(101) surface of α-cristobalite SiO2 with a single-silanol density of 4.9 nm⁻², etch step (*O)3HfF + HF(g) + H2O(g) → (*O)2HfF2···*OH + H2O(g) (HF adding across the Hf-O back bond, with H2O as the proton's relay; Hf in place of the reacting Si atom), periodic slab with a lateral area of 1.63 nm²
functional: r²SCAN+rVV10
vacuum-aligned HOMO level of the starting slab: -8.24 eV
pre-reaction lowest unoccupied energy level of the slab with respect to vacuum: -1.61 eV
E_HOMO − E_vac of the slab (after the step, any gaseous product desorbed): -8.35 eV
lowest unoccupied eigenvalue of the reacted slab, referenced to the vacuum level, with no gas-phase products present: -1.89 eV

diamond cubic Si (No. 227), defect pair of arsenic on a lattice site and chlorine at an interstitial site, minimum-energy configuration at every charge state
functional: DFT-r2SCAN
V_rel (q = 0): 21.7 Å³
minimum dE_f/dε over defect orientations for biaxial tensile strain in the (001) plane, charge state 0: -180 meV/%
maximum dE_f/dε over defect orientations for biaxial tensile strain in the (001) plane, charge state 0: -159 meV/%
lowest slope of formation energy vs. tensile strain among defect orientations, uniaxial stress along [110], charge 0: -185 meV/%
strain sensitivity of the defect formation energy under [110] uniaxial tensile stress, signed maximum over orientations (q = 0): 17 meV/%

adsorbed cyclic CH2CH2CH2CHCH2CH2CHCH on the IrAl(110) surface exposing both Al and Ir
functional: rev-vdW-DF2
remark: this method missed its lab check
formation energy relative to CH4(g) and H2(g): 6.29 eV

β-Si3N4(0001) with NH2 and NH coverages of 6.0 and 6.0 nm⁻², band of the rock of NH2 bonded to Si (the 2nd highest in wavenumber of 3 such; one mode per cell) at the reacting site after the step N-H* + Hf(NMe2)4 → N-Hf(NMe2)3* + HNMe2, lateral cell size 1.5 nm²
functional: r²SCAN+rVV10
remark: not checked against measurements; the product may have lower forms; less sure, as it couples to atoms that were held
integrated IR absorption intensity per cell, polarised along the surface normal: 3.1 km/mol

SiH2(NEt2)2 adsorbed on bare CoSi2(111), ending in a Si-Co-Si trilayer, molecular adsorption, coverage 0.91 nm⁻²
functional: r²SCAN+rVV10
remark: not checked against measurements; partly dissociated, with a bond stretched by over 18%; at best metastable, as a reacted form is lower in r2SCAN+rVV10
E_slab+ads − E_slab − E_ads,free: -2.27 eV

pair of neutral Be and Cr atoms in vacuum, putative electronic ground state
functional: scalar-relativistic r²SCAN
HOMO eigenvalue at an interatomic distance of 1.3 Å: -4.63 eV
HOMO eigenvalue at an interatomic distance of 1.4 Å: -4.17 eV
HOMO eigenvalue at an interatomic distance of 1.5 Å: -3.78 eV
HOMO eigenvalue at an interatomic distance of 1.6 Å: -3.49 eV
HOMO eigenvalue at an interatomic distance of 1.8 Å: -4.05 eV
HOMO eigenvalue at an interatomic distance of 2 Å: -4.15 eV

gaseous Si(vinyl)F3, name: trifluoro(vinyl)silane
functional: r²SCAN-D4//ωB97X-D3(BJ)
remark: not checked against measurements; the ion is at best metastable; a dipole-bound anion wouldn't show in this basis
AEA: 0.06 eV

atomic Cl adsorbed on fluorinated monoclinic ZrO2(001), with 7.5 bridging F per nm², coverage 0.93 per nm²
functional: ωB97M-V//r²SCAN+rVV10
remark: not checked against measurements
E_slab+ads − E_slab − E_ads,free: -0.75 eV
adsorption energy using one-half the total energy of free Cl2 as the zero: 0.51 eV

amorphous InGaZnO4 of low density (5.24 g/cm³), O atom (bonded to 1 In, 1 Ga and 1 Zn at 1.83 to 2.13 Å), defect-free, quenched sample 3
functional: r²SCAN with semicore states
remark: such values missed their lab check; a learned potential made the glass
¹⁷O quadrupole coupling C_Q (eQV_zz/h): 4.70 MHz

gaseous SeBr4⁻, doublet, anion of: selenium tetrabromide
functional: ωB97X-D3(BJ)
charge on the Se atom from Hirshfeld population analysis (HPA): 0.22 e
lowest Hirshfeld (stockholder) charge at any one bromine centre: -0.33 e
most positive Br net atomic charge by Hirshfeld partitioning: -0.28 e
unpaired spin population on selenium from Hirshfeld analysis: 0.42
minimum Hirshfeld spin population on any Br atom: 0.11
highest Br Hirshfeld spin population: 0.18

pair of neutral Cu and Sr atoms in vacuum, head-on impact, CM-frame energies, lowest electronic state obtained
functional: scalar-relativistic ωB97M-V
remark: not checked against measurements
minimum internuclear distance at a collision energy of 1000 eV: 0.599 Å
minimum internuclear distance at a collision energy of 3000 eV: 0.4169 Å

bare NiSi(010), in the setting Pnma, whose b is the shortest axis versus amorphous SiO2 with 4.1 OH per nm², initial uptake of HfCl4 after the inhibitor (dimethylamino)trimethylsilane (100 Pa; a full layer wherever it stays), P_prec = 10 Pa
functional: transition-state theory on r²SCAN+rVV10 (no better than guessing on published processes)
remark: this method missed its lab check on sticking probabilities; first steps on ideal surfaces, not a film's selectivity; one patch of a glass that a learned potential made; the limits are for a further step that takes 1 s or no time; the slab has a lower form; this approach missed its lab check on selectivity; uptake on NiSi(010) may be too high; uptake on SiO2 may be too high
lower limit of log10 of the uptake rate on NiSi(010) over that on SiO2 at 250 °C: 9.2
upper limit of log10 of the uptake rate on NiSi(010) over that on SiO2 at 250 °C: 12.0

tetragonal (P42/nmc) ZrO2 with Yb on 18.8% of the cation sites and compensating vacancies on 4.69% of the O sites, stress-free, one quasi-random Zr26Yb6O61 cell
functional: DFT-PBEsol
remark: the same calculation in r2SCAN+rVV10 missed its lab check; the polar phase is strongly distorted; nearer to cubic than to tetragonal
ΔE relative to the polar Pca2_1 phase: -64.4 meV per formula unit

amorphous In-Ga-Zn-O (In:Ga:Zn = 1:1:2), Zn atom (bonded to 4 O; 2.91 Å from the defect) at an O vacancy (charge 0; the missing O was bonded to 1 In, 1 Ga and 2 Zn; nearest metals Zn at 1.8 Å, Ga at 2.1 Å, In at 2.5 Å, Zn at 2.6 Å and Zn at 2.9 Å)
functional: LAK on r²SCAN geometries
remark: such values missed their lab check; a learned potential made the glass
zinc-67 quadrupolar coupling C_Q: 24.4 MHz

the gas-phase dissociation FeOF2 → FeF2 + O
functional: CCSD(T)//ωB97X-D3(BJ)
remark: not checked against measurements; some of this molecule's thresholds have a large triples correction
D_0: 2.38 eV

Al vacancy on Al/Mo-terminated A15 Mo3Al(211), bulk-truncated surface, most stable termination
functional: DFT-PBEsol
remark: the same calculation in r2SCAN missed its lab check on pure metals' adatoms; its lowest form is Mo vacancy plus Mo on Al's site; a lower path may exist; this ideal face wouldn't be stable in equilibrium
hopping barrier across [01-1]: 2.34 eV
E_f + E_m, diffusion ⊥ [01-1], stoichiometric, 300 °C: 3.95 eV
hopping barrier across [01-1] measured from the deepest metastable state on the hop path: 2.03 eV

monoclinic HfO2, iridium atom occupying a hafnium lattice site, net magnetization 1 μB (q = -4), 0 μB (q = -5), metastable geometry for q = -5
functional: DFT-HSE06
remark: one charge is never the lowest (negative U); an unsure charge correction; such values missed their lab check
reorganization energy in charge state -4, from the optimized geometry of charge state -5: 1.33 eV
Huang–Rhys factor in charge state -4, starting from the geometry of charge state -5: 54
effective harmonic phonon energy of the q = -4 potential energy curve in the -4/-5 configuration coordinate diagram: 21 meV
reorganization energy in charge state -5, from the optimized geometry of charge state -4: 1.23 eV
Huang–Rhys factor in charge state -5, starting from the geometry of charge state -4: 48
effective harmonic phonon energy of the q = -5 potential energy curve in the -4/-5 configuration coordinate diagram: 21 meV

aqueous [Ga(C2H7NO)(H2O)4]³⁺, octahedral, singlet, ligand bound by 1 alcohol OH and 1 amine N, protonated at coordinated alcohol O; ligand, in any protonation state: ethanolamine
functional: ωB97M-V/SMD//B3LYP-D4 with no outer waters
highest occupied molecular orbital (HOMO) energy: -11.982 eV
E(LUMO) (may correspond to a diffuse state): 0.140 eV
continuum solvation free energy ΔG_solv: -1894.0 kJ mol⁻¹
dipole moment μ about the centre of mass: 7.62 D

step in which adsorbed RhCl(PF3)2 and adsorbed Zn react to give adsorbed Rh(PF3)2 and adsorbed ZnCl on Rh(111)
functional: rev-vdW-DF2
remark: this method puts whole depositions too far uphill
reaction energy with each species adsorbed separately: 0.18 eV

surface reaction N(CH3)2_ads → CH3NCH2_ads + H_ads on CoSi(100), Co/Si termination
functional: harmonic transition-state theory on optB88-vdW//rev-vdW-DF2
remark: the same calculation in rev-vdW-DF2 missed its lab check on barriers
log10 k_fwd (s⁻¹) at 200 °C: 4.6
log10 k_fwd (s⁻¹) at 300 °C: 6.1
log10 k_fwd (s⁻¹) at 400 °C: 7.1
common logarithm of the rate constant of the back reaction in s⁻¹ per site, at 300 °C and unit coverages: 8.1

O-precovered Ru(0001) (θ = 0.25 ML, hcp hollows, 2×2 structure), full inhibitor layer of aniline (bound by aniline → C6H6N* + ½ H2), in-plane cell area 1.76 nm², areal density of 4.0 molecules/nm²
functional: r²SCAN+rVV10
remark: this method missed its lab check on layers' densities and losses
mean ΔE_r per molecule: -1.17 eV
re-adsorption reaction energy of the least strongly bound molecule: -1.15 eV

transformation of H2O2 plus SiH(GeH3)2(SiH3) into H2O plus SiH(GeH3)(SiH3)(OGeH3) under aqueous conditions, 1 molar in pure water, molecules treated as undissociated, explicit solvent omitted
functional: PBE0-D3(BJ)/SMD//B3LYP-D4
remark: checked against only a few measurements
Gibbs free energy of reaction at 25 °C: -385.0 kJ mol⁻¹

B3 AlAs, nickel at an interstitial site
functional: G₀W₀@r²SCAN + r²SCAN relaxation energies
remark: a lower state may be missing; less sure for a partly filled d or f shell; not converged with the cell's size; not checked against measurements
(0/+) level relative to the valence band maximum: 0.85 eV

unsupported (-111) nanosheet comprising 6 cationic layers of m-Hf0.5Zr0.5O2 (P21/c), Hf and Zr in alternate planes, bare, doped with 1 La for Hf and 1 interstitial H per 44 Å² cell, dopants in the second cation layer
functional: PBEsol on r²SCAN+rVV10 geometries
remark: not checked against measurements
solution energy relative to hexagonal La2O3, H2O and monoclinic HfO2: 0.715 eV per La
ΔE_vac(doped) − ΔE_vac(undoped) with ΔE_vac taken as dopant-side face minus far face: 0.54 eV